## KLiTe [P63/mmc]
PET-OMAD-S (machine-learned potential) results
elastic stiffness constant C44: 13.31 GPa
Poisson's ratio (Hill): 0.193
polycrystalline longitudinal sound velocity: 3.265 km s⁻¹
S-wave velocity of the polycrystalline material: 2.014 km s⁻¹
elastic Debye temperature θD: 212.3 K

## Nb2Ni [I4/mcm]
PET-OMat-S (machine-learned potential) results
elastic stiffness constant C44: 59.10 GPa
Poisson's ratio (Hill): 0.358
polycrystalline longitudinal sound velocity: 5.548 km s⁻¹
S-wave velocity of the polycrystalline material: 2.609 km s⁻¹
elastic Debye temperature θD: 348.5 K

## LaYAgZn [F-43m]
PBEsol results
elastic stiffness constant C44: 32.39 GPa
orientationally averaged unscreened plasma frequency: 3.676 eV
directionally averaged resistivity–mean free path product: 15.19 10⁻¹⁶ Ω m²
Poisson's ratio (Hill): 0.332
polycrystalline longitudinal sound velocity: 3.698 km s⁻¹
S-wave velocity of the polycrystalline material: 1.855 km s⁻¹

## BaHg [Pm-3m]
PBEsol results
elastic stiffness constant C44: 19.24 GPa
Poisson's ratio (Hill): 0.258
polycrystalline longitudinal sound velocity: 2.510 km s⁻¹
S-wave velocity of the polycrystalline material: 1.433 km s⁻¹
elastic Debye temperature θD: 146.3 K

## NaIBr6 [R-3]
PET-MAD-S 1.6+D3(BJ) (machine-learned potential) results
elastic stiffness constant C44: 7.21 GPa
Poisson's ratio (Hill): 0.302
polycrystalline longitudinal sound velocity: 2.573 km s⁻¹
S-wave velocity of the polycrystalline material: 1.371 km s⁻¹
elastic Debye temperature θD: 143.8 K

## In2Al2As3Sb [R3m]
PBEsol results
elastic stiffness constant C44: 23.99 GPa
Poisson's ratio (Hill): 0.296
HV (empirical estimate): 4.084 GPa
polycrystalline longitudinal sound velocity: 4.379 km s⁻¹
S-wave velocity of the polycrystalline material: 2.358 km s⁻¹
elastic Debye temperature θD: 261.6 K

## K6O2S [P-31m]
SevenNet-l3i5 (machine-learned potential) results
elastic stiffness constant C44: 9.89 GPa
Poisson's ratio (Hill): 0.326
polycrystalline longitudinal sound velocity: 4.468 km s⁻¹
S-wave velocity of the polycrystalline material: 2.268 km s⁻¹
elastic Debye temperature θD: 242.8 K

## CsKLi2Te2 [P4mm]
PET-OMat-S (machine-learned potential) results
elastic stiffness constant C44: 6.49 GPa
Poisson's ratio (Hill): 0.254
polycrystalline longitudinal sound velocity: 2.614 km s⁻¹
S-wave velocity of the polycrystalline material: 1.501 km s⁻¹
elastic Debye temperature θD: 153.2 K